First-principles data

formula	system	functional	remark	infrared intensity I⊥ (per cell, field perpendicular to the surface plane) [km/mol]
otherwise clean Si(001)-2×1	band of the bend of GeH bonded to three Si (4 modes per cell) at the reacting site before the step H* + H* → H2(g) (at neighbouring atoms of two dimers in one row (Ge-H and Ge-H)), 2.4 nm² cell	rev-vdW-DF2	not checked against measurements	0.0
(101) surface of α-cristobalite SiO2 with 4.9 Q³ silanols/nm²	band of the Zr-O stretch of O bonded to Hf and Zr (mixed with the skeletal bend at Hf bonded to five O; skeletal bend at Zr bonded to three Cl and two O; one mode per cell) at the reacting site after the step Hf-O-H* + ZrCl4 → Hf-O-ZrCl3* + HCl (earlier: HfCl4 binds at O-H and loses Cl as HCl, then H2O replaces the grafted group's Cl with OH, releasing HCl (three times)), 1.6 nm² cell	r2SCAN+rVV10	not checked against measurements; the product may have lower forms; less sure, as it couples to atoms that were held	21